Computed values

According to MACE-MPA-0 (machine-learned potential), BiNaO2 (space group C2/c) has a lowest ω_opt(Γ) (< 0 if imaginary) of 80.71 cm^-1.
At the DFT (LDA) level, Sn2GeSi (space group Pmm2) (+2% biaxial strain in (001), no Poisson relaxation) shows a lowest ω_opt(Γ) (< 0 if imaginary) of 57.86 cm^-1.
At the DFT-PBEsol level, ScMgSe2I (space group I-4m2) shows a lowest ω_opt(Γ) (< 0 if imaginary) of 34.88 cm^-1, an orientationally averaged electronic relative permittivity εr,∞ of 5.926 and a mean long-wavelength refractive index of 2.434.
At the SevenNet-0 (machine-learned potential) level, Al2GaBSb4 (space group P3m1) shows a lowest ω_opt(Γ) (< 0 if imaginary) of 27.33 cm^-1.